According to HSE06 hybrid DFT, Mo on Al's site in Ga3AlP4 (P-43m) (an ordered alloy) has a nearest-neighbour Mo–P distance, charge state +1 of 2.37 Å, an off-centre displacement of the Mo atom at charge +1 of 0.01 Å, a nearest-neighbour Mo–P distance, charge state -1 of 2.34 Å and an off-centre displacement of the Mo atom at charge -1 of 0.01 Å.